DFT results

CdHgZn2Se4 [Pmm2], Li substituting for Hg, 1 in 4 / MACE-MPA-0 (machine-learned potential) / substitution energy: -1.72 eV
tantalum disulphide (TaS2), point defect Bi(S) in a sheet, substitution level 1/24 / optPBE-vdW (remark: doubtful: it includes the strain energy of another functional's geometry) / substitution energy: 2.34 eV
CGeSiSn [Pmc21], point defect Ga(Si), substitution level 1/8 / r²SCAN / substitution energy: 0.39 eV
Se8SiTa4 [F-43m], point defect Sb(Si), substitution level 1/4 / vdW-DF3-opt2 (remark: doubtful: it includes the strain energy of another functional's geometry) / substitution energy: 0.18 eV
Ba4Mg3Zn [P4/mmm], Ga substituting for Zn, 1 in 4 / r²SCAN / substitution energy: -0.49 eV
silver aluminium oxide (AgAlO2) [P63/mmc], point defect Pb(Ag), substitution level 1/8 / rev-vdW-DF2 (remark: doubtful: it includes the strain energy of another functional's geometry) / substitution energy: 0.54 eV
Yb2CdS4 [I41/amd], In substituting for Cd, 1 in 4 / HSE / substitution energy: -1.46 eV
CrGa3Ti4 [I4/mmm], point defect Ta(Ti), substitution level 1/16 / WC (remark: doubtful: it includes the strain energy of another functional's geometry) / substitution energy: 0.78 eV
Al2Ir2NiZnZr3 [Cm], point defect Ti(Zr) (site 1 of 2), substitution level 1/9 / r2SCAN+SOC (remark: doubtful: it includes the strain energy of another functional's geometry) / substitution energy: 0.43 eV
Ir3Ru [P63/mmc], point defect Ni(Ir), substitution level 1/18 / HSE / substitution energy: 0.37 eV
CdMg3S6Zn2 [R3m], point defect Cl(S) (site 5 of 6), substitution level 1/18 / GGA-PBEsol (remark: doubtful: it relaxed to a cell whose proportions differ from the given one's by over 8%) / substitution energy: 1.02 eV
Ga3Al4N7 [Cm], Zn substituting for Ga (site 1 of 3), 1 in 6 / r²SCAN / substitution energy: 2.73 eV